DFT results

r2SCAN meta-GGA predicts that orthorhombic Mg$_{14}$HfSb (space group Amm2) has a ρλ along the worst axis of 19.4 ×10⁻¹⁶ Ω m².

r2SCAN+U gives orthorhombic CsNiScF$_{6}$ (space group Imma) a valence-band separation E$_{v1}$ − E$_{v2}$ within the VBM spin channel of 0.00 eV.